crystal & space group & functional & avg. interlayer spacing [Å] \\
\hline
TaNi2S3 & P21/m & r2SCAN+D3(BJ) & 5.720 \\
ZrHfS$_2$Se$_2$ & No. 11 & HSE06+D3 & 6.229 \\
VSn3SSe7 & Cm & rVV10 & 5.935 \\
W2ReS5Se & Cm & r2SCAN+D3(BJ) & 6.197 \\
PtSnVSe$_6$ & No. 8 & r2SCAN+D3(BJ) & 5.612 \\
W$_2$NbS$_5$Te & No. 8 & r2SCAN+D3(BJ) & 6.321 \\
Zr$_2$Hf$_3$S$_5$Se$_5$ & No. 8 & r2SCAN+D3(BJ) & 6.053 \\
CdClI & No. 11 & HSE06+D3 & 6.848 \\